{"formula": "tetragonal Cu₉Ni₄Sc₁₁", "sg": "#123", "xc": "r2SCAN+rVV10", "mean surface energy of the equilibrium morphology [J m⁻²]": 1.66, "largest {hkl} Wulff area fraction [%]": 38, "ECS flatness": 1, "elongation of the equilibrium crystal shape": 1.02, "sphericity (Wulff construction)": 0.93, "5 nm particle formation energy [eV/atom]": -0.104}
{"formula": "Ge5Te6", "sg": "C2/m", "xc": "r2SCAN+rVV10", "mean surface energy of the equilibrium morphology [J m⁻²]": 0.35, "largest {hkl} Wulff area fraction [%]": 24, "ECS flatness": 1.01, "elongation of the equilibrium crystal shape": 1.08, "sphericity (Wulff construction)": 0.945, "5 nm particle formation energy [eV/atom]": 0.065}
{"formula": "Sr3Cu2Sc2O5S2", "sg": "I4/mmm", "xc": "r2SCAN+rVV10", "mean surface energy of the equilibrium morphology [J m⁻²]": 1.05, "largest {hkl} Wulff area fraction [%]": 51, "ECS flatness": 1.19, "elongation of the equilibrium crystal shape": 1, "sphericity (Wulff construction)": 0.92, "5 nm particle formation energy [eV/atom]": -2.571}
{"formula": "tetragonal AuZr₂Sb₃", "sg": "#115", "xc": "r2SCAN+rVV10", "remark": "with most of the surface rearranged", "mean surface energy of the equilibrium morphology [J m⁻²]": 0.654, "largest {hkl} Wulff area fraction [%]": 38, "ECS flatness": 1.34, "elongation of the equilibrium crystal shape": 1, "sphericity (Wulff construction)": 0.93, "5 nm particle formation energy [eV/atom]": -0.267}
{"formula": "tetragonal MgCaSb", "sg": "#129", "xc": "PBEsol", "mean surface energy of the equilibrium morphology [J m⁻²]": 0.43, "largest {hkl} Wulff area fraction [%]": 54, "ECS flatness": 1, "elongation of the equilibrium crystal shape": 1.01, "sphericity (Wulff construction)": 0.91, "5 nm particle formation energy [eV/atom]": -0.537}
{"formula": "monoclinic AlMo₄V₅", "sg": "#12", "xc": "r2SCAN+rVV10", "mean surface energy of the equilibrium morphology [J m⁻²]": 3.041, "ECS flatness": 1.01, "elongation of the equilibrium crystal shape": 1.03, "sphericity (Wulff construction)": 0.96, "5 nm particle formation energy [eV/atom]": 0.218}
{"formula": "hexagonal tantalum digermanide", "sg": "#180", "xc": "PBEsol", "mean surface energy of the equilibrium morphology [J m⁻²]": 1.69, "largest {hkl} Wulff area fraction [%]": 42, "ECS flatness": 1, "elongation of the equilibrium crystal shape": 1.12, "sphericity (Wulff construction)": 0.96, "5 nm particle formation energy [eV/atom]": -0.115}
{"formula": "tetragonal InCu₂La₂", "sg": "#127", "xc": "PBEsol", "mean surface energy of the equilibrium morphology [J m⁻²]": 1.021, "largest {hkl} Wulff area fraction [%]": 40, "ECS flatness": 1.07, "elongation of the equilibrium crystal shape": 1, "sphericity (Wulff construction)": 0.95, "5 nm particle formation energy [eV/atom]": -0.132}
{"formula": "Sc2Mg2Hf", "sg": "R-3m", "xc": "r2SCAN", "mean surface energy of the equilibrium morphology [J m⁻²]": 1.08, "largest {hkl} Wulff area fraction [%]": 25, "ECS flatness": 1.238, "elongation of the equilibrium crystal shape": 1, "sphericity (Wulff construction)": 0.94, "5 nm particle formation energy [eV/atom]": 0.224}
{"formula": "SrIn2Bi2", "sg": "P63/mmc", "xc": "PBEsol", "remark": "with most of the surface rearranged", "mean surface energy of the equilibrium morphology [J m⁻²]": 0.457, "largest {hkl} Wulff area fraction [%]": 39, "ECS flatness": 1, "elongation of the equilibrium crystal shape": 1.15, "sphericity (Wulff construction)": 0.95, "5 nm particle formation energy [eV/atom]": -0.219}
{"formula": "cubic ZrSc₃N₄", "sg": "#221", "xc": "r2SCAN", "mean surface energy of the equilibrium morphology [J m⁻²]": 1.47, "largest {hkl} Wulff area fraction [%]": 100, "ECS flatness": 1, "elongation of the equilibrium crystal shape": 1, "sphericity (Wulff construction)": 0.81, "5 nm particle formation energy [eV/atom]": -2.009}
{"formula": "orthorhombic CuPdMg₃", "sg": "#63", "xc": "PBEsol", "mean surface energy of the equilibrium morphology [J m⁻²]": 0.994, "largest {hkl} Wulff area fraction [%]": 36, "ECS flatness": 1.46, "elongation of the equilibrium crystal shape": 1, "sphericity (Wulff construction)": 0.91, "5 nm particle formation energy [eV/atom]": -0.179}
{"formula": "triclinic HgCu₂O₄", "sg": "#2", "xc": "r2SCAN+rVV10", "mean surface energy of the equilibrium morphology [J m⁻²]": 0.56, "largest {hkl} Wulff area fraction [%]": 34, "ECS flatness": 2.164, "elongation of the equilibrium crystal shape": 1.63, "sphericity (Wulff construction)": 0.74, "5 nm particle formation energy [eV/atom]": -0.444}
{"formula": "cubic Ga₃Co₈Fe₄Si", "sg": "#221", "xc": "r2SCAN", "mean surface energy of the equilibrium morphology [J m⁻²]": 2.397, "ECS flatness": 1, "elongation of the equilibrium crystal shape": 1, "sphericity (Wulff construction)": 0.95, "5 nm particle formation energy [eV/atom]": -0.095}
{"formula": "CoZn3", "sg": "P63/mmc", "xc": "r2SCAN", "mean surface energy of the equilibrium morphology [J m⁻²]": 1.16, "largest {hkl} Wulff area fraction [%]": 45, "ECS flatness": 1, "elongation of the equilibrium crystal shape": 1.054, "sphericity (Wulff construction)": 0.93, "5 nm particle formation energy [eV/atom]": 0.111}
{"formula": "hexagonal Cu₂Pd₃Ca", "sg": "#191", "case": "face: (0 0 1)", "xc": "r2SCAN", "mean surface energy of the equilibrium morphology [J m⁻²]": 1.41, "largest {hkl} Wulff area fraction [%]": 28, "ECS flatness": 1, "elongation of the equilibrium crystal shape": 1.13, "sphericity (Wulff construction)": 0.98, "5 nm particle formation energy [eV/atom]": -0.190}
{"formula": "hexagonal Zr₂CTe", "sg": "#194", "xc": "LDA", "mean surface energy of the equilibrium morphology [J m⁻²]": 1.60, "largest {hkl} Wulff area fraction [%]": 34, "ECS flatness": 1.175, "elongation of the equilibrium crystal shape": 1, "sphericity (Wulff construction)": 0.94, "5 nm particle formation energy [eV/atom]": -0.810}
{"formula": "monoclinic Fe₅Na₃O₉", "sg": "#15", "xc": "r2SCAN+rVV10", "mean surface energy of the equilibrium morphology [J m⁻²]": 1.07, "largest {hkl} Wulff area fraction [%]": 34, "ECS flatness": 1.49}
{"formula": "tetragonal Fe₄SrKAs₄", "sg": "#123", "xc": "r2SCAN", "mean surface energy of the equilibrium morphology [J m⁻²]": 0.53, "largest {hkl} Wulff area fraction [%]": 65, "ECS flatness": 2.313, "elongation of the equilibrium crystal shape": 1, "sphericity (Wulff construction)": 0.81, "5 nm particle formation energy [eV/atom]": -0.396}
{"formula": "orthorhombic Ti₄CN", "sg": "#74", "xc": "r2SCAN", "mean surface energy of the equilibrium morphology [J m⁻²]": 2.04, "ECS flatness": 1.054, "elongation of the equilibrium crystal shape": 1.03, "sphericity (Wulff construction)": 0.88, "5 nm particle formation energy [eV/atom]": -0.850}
{"formula": "tetragonal Sn₂BeMgAs₄", "sg": "#121", "xc": "r2SCAN+rVV10", "mean surface energy of the equilibrium morphology [J m⁻²]": 0.89, "largest {hkl} Wulff area fraction [%]": 51, "ECS flatness": 1.055, "elongation of the equilibrium crystal shape": 1, "sphericity (Wulff construction)": 0.96, "5 nm particle formation energy [eV/atom]": -0.142}
{"formula": "hexagonal Hf₃AlN₂", "sg": "#194", "xc": "PBEsol", "mean surface energy of the equilibrium morphology [J m⁻²]": 2.032, "largest {hkl} Wulff area fraction [%]": 49, "ECS flatness": 1, "elongation of the equilibrium crystal shape": 1.23, "sphericity (Wulff construction)": 0.93, "5 nm particle formation energy [eV/atom]": -1.167}
{"formula": "MgZr2Ir2", "sg": "I4/mmm", "xc": "r2SCAN", "remark": "with most of the surface rearranged", "mean surface energy of the equilibrium morphology [J m⁻²]": 1.64, "largest {hkl} Wulff area fraction [%]": 29, "ECS flatness": 1.01, "elongation of the equilibrium crystal shape": 1, "sphericity (Wulff construction)": 0.97, "5 nm particle formation energy [eV/atom]": -0.424}
{"formula": "ErHgIn2", "sg": "P4/mmm", "xc": "r2SCAN+rVV10", "mean surface energy of the equilibrium morphology [J m⁻²]": 1.13, "ECS flatness": 1, "elongation of the equilibrium crystal shape": 1.01, "sphericity (Wulff construction)": 0.97, "5 nm particle formation energy [eV/atom]": -0.300}